First-principles data

Crystal & Case & Theory & Remark & Result \\
\hline
an O vacancy with added N near the interface of amorphous SiO2 on amorphous InGaZnO4 (model 2) & 3.2 Å into the amorphous InGaZnO4 from interface 1 & DFT (r2SCAN) & one site in one model; the same calculation in HSE06 missed its lab check & transition level above valence band of amorphous InGaZnO4 (+1/-1) 0.34 eV \\
an O vacancy with added N near the interface of amorphous Al2O3 on amorphous InGaZnO4 & 0.2 Å into the amorphous InGaZnO4 from interface 1 & TASK & one site in one model; a metastable level in HSE06; the glass itself may hold the carrier; includes a wider rearrangement of the stack; the same calculation in HSE06 missed its lab check & transition level above valence band of amorphous InGaZnO4 (+4/+3) 0.95 eV \\